| formula | space group | system | theory | result |
|---|---|---|---|---|
| α-quartz silica | - | iridium atom occupying a silicon lattice site (IrSi), charge +2, spin 1/2, about C2 symmetry, nucleus: O with 2 Si at 1.59 to 1.64 Å, 3.36 Å from the atom with the most spin, mean of 2 alike | DD-PBE0 on HSE06 geometries | ¹⁷O isotropic hyperfine coupling constant -0.21 MHz; anisotropic ¹⁷O hyperfine coupling constant b (A∥ = a + 2b) -1.10 MHz; e²qQ/h for ¹⁷O -5.34 MHz; spin density integrated over the atom's Voronoi cell 0.004 electrons |
| monoclinic HfO2 | P21/c | interstitial Ti, charge +3, spin 1/2, about C1 symmetry, nucleus: O with 1 Ti at 1.97 Å and 3 Hf at 2.14 to 2.23 Å, 1.97 Å from the atom with the most spin | HSE06 | ¹⁷O isotropic hyperfine coupling constant 2.10 MHz; anisotropic ¹⁷O hyperfine coupling constant b (A∥ = a + 2b) -4.07 MHz; e²qQ/h for ¹⁷O -1.36 MHz; η<sub>EFG</sub> 0.31; spin density integrated over the atom's Voronoi cell 0.025 electrons; site-projected net spin of p character (PAW sphere) 0.004 electrons |